First-principles data

[PBE] rhombohedral SnZn2SiO6 (R3): conduction-band effective mass = 0.23 m₀
[r2SCAN] nitratine (nitrate of soda) (R-3c) (remark: doubtful): hole effective mass (harmonic mean over directions) = 6.780 m₀
[PET-MAD-S 1.6 (machine-learned potential)] rhombohedral Hf3Y2C4P (R3m): bulk elastic modulus = 146 GPa
[PBE] orthorhombic Sn2Cu3Ag3 (Pmm2), -1.5% biaxial strain in the (100) plane: density of states N(E) averaged over approximately E_F ± 0.2 eV = 0.265 states/eV per atom